First-principles data

formula	space group	case	functional	result
triclinic Al$_{4}$Sr$_{3}$O$_{9}$	P$\bar{1}$	electrons	HSE06 + spin-orbit coupling	Seebeck coefficient α for a doping density of 1e+18/cm³ at 300 K -385 uV/K; Seebeck coefficient α for a doping density of 1e+19/cm³ at 300 K -196 uV/K; Seebeck coefficient α for a doping density of 1e+20/cm³ at 300 K -59 uV/K
B-type AlP3O9	P21/c	at 300 K	r2SCAN	a-axis lattice thermal conductivity of a single 100 nm grain 2.6 W m-1 K-1; intragrain lattice thermal conductivity along b for a grain size of 100 nm 1.9 W m-1 K-1; grain-interior phonon thermal conductivity parallel to c at 100 nm grain size 2.9 W m-1 K-1